Computed values

compound	symmetry	method	per-atom electron population of the occupied C(2p) states	band center ε_2p − E_VBM of occupied C states [eV]	per-atom electron population of the occupied H(1s) states	band center ε_1s − E_VBM of occupied H states [eV]	per-atom electron population of the occupied N(2p) states	band center ε_2p − E_VBM of occupied N states [eV]
C15H17N5S2	P-1	r2SCAN+rVV10	2.7	-5.85	0.6	-6.15	3.2	-5.69